Computed values

Compound; System; Method; Remark; Result
a-SiO₂ with 4.1 surface OH sites per nm²; band of the umbrella of CH3 bonded to Si (2 modes per cell) at the reacting site after the step O-H* + O-SiMe2(NMe2)* → (O)2SiMe2* + HNMe2 (earlier: SiMe2(NMe2)2 binds at O-H and loses NMe2 as HNMe2), 1.5 nm² surface cell; PBEsol; "such values missed their lab check in r2SCAN+rVV10; one small patch, and a learned potential made the glass; the product may have lower forms"; harmonic band position averaged over modes with intensities as weights 1218 cm^-1
diamond cubic Si; O substitutional (O_Si), charge +1, C2v symmetry, local vibrational mode: the 2nd highest of 2; r2SCAN; -; "harm. freq. 548 cm^-1; harmonic vibrational frequency (64-site supercell, single k-point) 549 cm^-1; harmonic vibrational frequency with ¹⁸O substituted for ¹⁶O at the defect O atom 544 cm^-1"